Computed values

Task: estimate the HSE06 on r2SCAN geometries result for an O atom (bonded to 2 Ga and 1 Zn at 1.85 to 1.93 Å) in InGaZnO₄ (amorphous) (pristine structure from quench run 4) (remark: such values missed their lab check; a learned potential made the glass).
Answer: oxygen-17 quadrupolar coupling C_Q 3.28 MHz

Task: estimate the r2SCAN meta-GGA result for an O atom (of a hydroxyl; neighbours Zn at 2.07 Å (which has 4 O), In at 2.12 Å (5 O); H at 0.981 Å; 0.98 Å from the defect) at interstitial H (charge +1; as a hydroxyl; nearest metals Zn at 2.4 Å, In at 2.7 Å, In at 2.7 Å, In at 2.7 Å and Ga at 3.4 Å) in amorphous In-Ga-Zn oxide (In:Ga:Zn = 3:1:2) (remark: such values missed their lab check; a learned potential made the glass).
Answer: oxygen-17 quadrupolar coupling C_Q 6.22 MHz and electric-field-gradient (EFG) asymmetry η 0.74

Q: What does HSE06 on r2SCAN geometries give for an O atom (bonded to 2 Ga and 1 Zn at 1.90 to 1.98 Å) in amorphous In-Ga-Zn oxide (In:Ga:Zn = 1:3:2) (defect-free, quenched sample 1) (remark: such values missed their lab check; a learned potential made the glass)?
A: The oxygen-17 quadrupolar coupling C_Q is 4.77 MHz.

Task: estimate the r2SCAN with semicore states result for an O atom (bonded to 1 In, 1 Ga and 1 Zn at 1.84 to 2.01 Å) in non-crystalline In–Ga–Zn oxide with [In]:[Ga]:[Zn] = 2:1:1 (pristine structure from quench run 5) (remark: such values missed their lab check; a learned potential made the glass).
Answer: oxygen-17 quadrupolar coupling C_Q 5.72 MHz

Task: estimate the r2SCAN meta-GGA result for an O atom (bonded to 1 In, 1 Ga and 1 Zn; 2.81 Å from the defect) at interstitial H (charge -1; as H on metal; nearest metals Zn at 1.7 Å, In at 1.9 Å, Ga at 2.9 Å, Zn at 3.4 Å and Zn at 3.5 Å) in non-crystalline In–Ga–Zn oxide with [In]:[Ga]:[Zn] = 1:1:2 (remark: such values missed their lab check; a learned potential made the glass; usually not the lowest form at this charge).
Answer: oxygen-17 quadrupolar coupling C_Q 4.63 MHz and electric-field-gradient (EFG) asymmetry η 0.40

Q: What does LAK on r2SCAN geometries give for an O atom (bonded to 1 In and 2 Ga at 1.81 to 2.14 Å) in a-InGaO (In:Ga = 1:1) (pristine structure from quench run 1) (remark: such values missed their lab check; a learned potential made the glass)?
A: The oxygen-17 quadrupolar coupling C_Q is 4.00 MHz.

Q: What does r2SCAN meta-GGA give for an O atom (neighbours Ga at 1.92 Å (which has 4 O), Ga at 2.02 Å (4 O), In at 2.32 Å (6 O), In at 2.41 Å (7 O); 2.63 Å from the defect) at an O vacancy holding one H (charge +1; as H on metal; the missing O was bonded to 1 In and 2 Ga; nearest metals Ga at 2.1 Å, Ga at 2.5 Å, In at 3.1 Å, Ga at 3.2 Å and Ga at 3.6 Å) in a-InGaO (In:Ga = 2:1) (remark: such values missed their lab check; a learned potential made the glass; the sign means little, as η is near 1)?
A: The oxygen-17 quadrupolar coupling C_Q is 2.74 MHz and the electric-field-gradient (EFG) asymmetry η is 0.85.